{"formula": "monoclinic Au6 Cr2 Pd1", "sg": "#12", "xc": "DFT-r2SCAN", "⟨q_Bader⟩(Cr) [e]": 0.99, "⟨q_Bader⟩(Pd) [e]": -0.17, "⟨q_Bader⟩(Au) [e]": -0.30}
{"formula": "rhombohedral Hf1 N8 Na4 U3", "sg": "#166", "xc": "DFT-r2SCAN", "⟨q_Bader⟩(Na) [e]": 0.84, "⟨q_Bader⟩(U) [e]": 2.40, "⟨q_Bader⟩(Hf) [e]": 2.39, "⟨q_Bader⟩(N) [e]": -1.62}